Computed values

r²SCAN shifted to the HSE06 gap predicts that CaTa2O6 (C2/m) has a refractive index at 589 nm (along b) of 1.90, a refractive index at 589 nm (at 8° from c) of 1.91 and a refractive index at 589 nm (nearly perpendicular to the bc plane) of 2.05.